First-principles data

* gas-phase ligand-exchange reaction MoO2Cl2 + Al(CH3)3 → MoO2(CH3)Cl + Al(CH3)2Cl: PW6B95-D3(BJ)//ωB97X-D3(BJ) (remark: not checked against measurements) ΔH_rxn at 298 K -51.7 kJ mol⁻¹
* gas-phase reaction TiBr4 → TiBr3 + Br: ωB97M(2)//PBE0-D3(BJ) (remark: not checked against measurements) enthalpy of reaction at 298 K 322.6 kJ mol⁻¹
* formation of NiH(NH2)(CO)3 from Ni(CO)3 and NH3 by gas-phase oxidative addition: PW6B95-D3(BJ)//ωB97X-D3(BJ) (remark: the same calculation in ωB97M-V missed its lab check on transition metals' reaction enthalpies; a species has a lower, rearranged form) ΔH_rxn at 298 K 155.6 kJ mol⁻¹
* formation of Ru(SiH2Cl)(C6H6)Cl from Ru(C6H6) and SiH2Cl2 by gas-phase oxidative addition: ωB97M-V//ωB97X-D3(BJ) (ωB97X-V for some structures) (remark: this method missed its lab check on transition metals' reaction enthalpies) ΔH_rxn at 298 K -189.4 kJ mol⁻¹, ΔG_rxn (100 °C, 1 bar) -128.3 kJ mol⁻¹, ΔG_rxn (200 °C, 1 bar) -110.8 kJ mol⁻¹, ΔG_rxn (300 °C, 1 bar) -93.2 kJ mol⁻¹, ΔG_rxn (400 °C, 1 bar) -75.7 kJ mol⁻¹
* gas-phase ligand exchange Nb((CH3)3CN)(N(CH3)2)3 + AlH3 → NbH((CH3)3CN)(N(CH3)2)2 + AlH2(N(CH3)2): r2SCAN-D4//ωB97X-D3(BJ) (remark: not checked against measurements) ΔH_rxn at 298 K -11.3 kJ mol⁻¹
* gas-phase ligand-exchange reaction MoO2Br2 + Zn(C2H5)2 → MoO2(C2H5)Br + Zn(C2H5)Br: PW6B95-D3(BJ)//ωB97X-D3(BJ) (remark: not checked against measurements) ΔH_rxn at 298 K -61.6 kJ mol⁻¹
* the gas-phase ligand exchange ScBr3 + Al(CH3)3 → Sc(CH3)Br2 + Al(CH3)2Br: CCSD(T)//ωB97X-D3(BJ) (remark: not checked against measurements) ΔH_rxn at 298 K 47.2 kJ mol⁻¹
* gas-phase reaction CoCp(CO)2 + Si(OH)(NH2)3 → Co(OSi(NH2)3)(CO)2 + CpH, second reactant: a molecular model of a silanol on nitride; surface modeled: silicon nitride: PBE0-D3(BJ)//ωB97X-D3(BJ) (remark: not checked against measurements; the new group bends back onto the metal, which a surface may not allow; a ground state's spin is unsure) ΔH_rxn at 298 K 76.8 kJ mol⁻¹
* formation of Rh(CH2CHCH2)(C2H5)I(CO) from Rh(CH2CHCH2)(CO) and CH3CH2I by gas-phase oxidative addition: r2SCAN-D4//ωB97X-D3(BJ) (remark: the same calculation in ωB97M-V missed its lab check on transition metals' reaction enthalpies) ΔH_rxn at 298 K -158.6 kJ mol⁻¹
* the gas-phase reaction PF3 + H2O → PF2(OH) + HF: ωB97M(2)//PBE0-D3(BJ) (remark: not checked against measurements) enthalpy of reaction at 298 K 18.3 kJ mol⁻¹
* the gas-phase reaction Cd(NEtMe)2 → Cd(NHMe)(NEtMe) + C2H4: PBE0-D3(BJ) (remark: not checked against measurements) enthalpy of reaction at 298 K 96.4 kJ mol⁻¹, entropy of reaction, ΔS_rxn (T = 298 K, P = 1 bar) 166 J/(mol K)
* the gas-phase reaction VMe4 + H2O → VMe3(OH) + CH4: ωB97M(2)//PBE0-D3(BJ) (remark: not checked against measurements) enthalpy of reaction at 298 K -161.1 kJ mol⁻¹